First-principles data

## Ti2ZnSn (I4/mmm), substitutional Ta on the Ti site, 1-in-18 replacement
DFT-r2SCAN results
density of states N(E) averaged over approximately EF ± 0.4 eV: 0.673 states/eV per atom

## GaGeSb (P-3m1), As substituting for Ge, 1 in 8
DFT-r2SCAN results
unit cell dimension a: 4.268 angstrom
lattice constant c: 10.37 angstrom
mean dopant–neighbour distance over the 4 closest atoms: 2.627 angstrom
atomic volume change ΔΩ/Ω0: 0.998 %

## Sc2FeCo3 (P63/mmc)
DFT-PBEsol results
remark: without LO-TO splitting
highest Γ-point phonon frequency: 319 cm⁻¹

## Zr2CoNiSb2 (Fdd2)
DFT-r2SCAN results
density of states N(E) averaged over approximately EF ± 0.4 eV: 0.459 states/eV per atom

## antiperovskite Co3SnC (Pm-3m), B substituting for C, 1 in 7
DFT-r2SCAN results
remark: doubtful
substitution energy E_sub: -0.6 eV

## ScIrGa (Pnma), (001) surface, 15.0 Å film
DFT-PBEsol results
E_surf: 2.1 J m⁻²

## Ti4TaAl5 (P2/m), (110) face, thickness t = 7.7 Å
DFT-r2SCAN results
density of states N(E) averaged over approximately EF ± 0.2 eV: 0.848 states/eV per atom

## Sc2Ag2SnS6 (C2/m), (010) face, thickness t = 16.7 Å
HSEsol results
conduction band minimum below the vacuum level: 4.1 eV

## InSb2Te4 (R-3m), sheet, layer count 1
DFT (LDA) results
calculated band gap Eg: 0.0 eV

## Na2CS3 (C2/c), neutral Li interstitial, 36-atom cell
DFT-HSE06 results
calculated largest gap near EF: 2.184 eV
calculated HOMO-LUMO energy gap ΔEHL: 0.000 eV

## Ni2CuAl2 (P3m1), (11-20) face, thickness t = 4.0 Å
DFT-r2SCAN results
average nearest-neighbor distance: 2.368 angstrom
vertical distance between the film's topmost and bottommost nuclei: 2.334 angstrom
shortest interatomic distance: 2.344 angstrom

## HfZrTaTe6 (Cm)
rVV10 results
density of states N(E) averaged over approximately EF ± 0.4 eV: 0.492 states/eV per atom
energy of mixing ΔE_mix (reference states: Hf2TaTe6 and Zr2TaTe6, both in space group C2/m): -0.443 meV atom⁻¹

## CoIn6Bi2 (P-62m)
DFT-PBEsol results
remark: without LO-TO splitting
highest Γ-point phonon frequency: 175 cm⁻¹

## cobalt monoselenide (P-3m1), substitutional As on the Se site, 1-in-18 replacement
r²SCAN+rVV10 results
density of states N(E) averaged over approximately EF ± 0.4 eV: 0.930 states/eV per atom

## MnGaSn (I4/mmm)
DFT-HSE06 results
remark: doubtful: it includes the strain energy of another functional's geometry
formation energy from the elements: 0.1 eV per atom

## Al2B2P3As (P3m1), (11-20) face, thickness t = 8.8 Å
DFT-PBEsol results
E_surf: 0.4 J m⁻²

## Cs4RuO4 (C2/m), (010) face, thickness t = 6.6 Å
DFT-PBEsol results
E_vac − E_VBM: 1.1 eV

## CoPtGe4 (R-3m), (11-20) surface, 4.1 Å film
DFT-PBEsol results
workfunction: 4.6 eV

## MnCo5 (P4/mmm), (101) face, thickness t = 7.1 Å
DFT-HSE06 results
calculated band gap Eg: 0.0 eV

## ZrCu2Zn (Fm-3m), (110) face, thickness t = 10.8 Å
WC results
remark: doubtful: it includes the strain energy of another functional's geometry
E_surf: 2.2 J m⁻²

## Al2BP2As (I-4m2), (100) surface, 5.5 Å film
DFT-r2SCAN results
average nearest-neighbor distance: 2.199 angstrom
vertical distance between the film's topmost and bottommost nuclei: 4.463 angstrom
shortest interatomic distance: 1.945 angstrom

## Ca2Pt3CuAl4 (P-4m2), neutral Pt vacancy (4-fold site), 30-atom cell, from the pure elements
DFT-HSE06 results
remark: doubtful: it includes the strain energy of another functional's geometry
formation energy E_f: 2.5 eV

## RbSbF3Br (P-1), (010) face, thickness t = 13.6 Å
SOGGA results
E_vac − E_VBM: 5.9 eV

## BaGa2Si2 (Cmcm), neutral O interstitial, 30-atom supercell, referenced to the pure elements
r²SCAN+rVV10 results
formation energy E_f: -3.7 eV